At the SCAN level, ordered MoAs1.75P0.25 (P3m1) (remark: doubtful: it includes the strain energy of another functional's geometry) shows an energy of mixing ΔE_mix (reference states: MoAs2 and MoP2, both in space group P-6m2) of 6.646 meV/atom.